Computed values

compound  system  functional  remark  result
amorphous 3:1:2 indium-gallium-zinc oxide  interstitial H (charge -1)  r2SCAN  not checked against measurements; a learned potential made the glass; without the cell's charged background, about 0.2 eV higher per unit of positive charge; with the core hole its sign may differ; some sites aren't minima in HSE06; some sites include a lasting rearrangement of the glass; most sites probably have a lower form  average over 22 defect sites of the mean initial-state O 1s core-level binding-energy shift of O atoms within 4 Å of the defect, relative to the same atoms without the defect -0.10 eV; initial-state O 1s ⟨E$_{B}$(with defect) − E$_{B}$(without defect)⟩ over the same O atoms within 4 Å of the defect (minimum of 22 sites) -0.26 eV; ΔBE(O 1s) (initial state, with defect minus without for the same atoms, mean over O at r ≤ 4 Å from the defect, max over 22 sites) 0.01 eV
Ru(0001) with 4.0 F/nm² on the terrace  etch step *RuO + *F → RuOF(g) (the Ru is an adatom, and takes F from the terrace), periodic surface cell, 1.01 nm² in area  r2SCAN+rVV10  not checked against measurements; a structure isn't fully relaxed; the open-shell product is less sure  energy change on desorption of the gaseous product 4.63 eV; desorption energy of the gas-phase product from its most stable adsorbed configuration found 5.20 eV